Simulation summary

Task: estimate the r2SCAN result for Sc2Ni3Ge [P63/mmc].
Answer: volume 14 Å³ per atom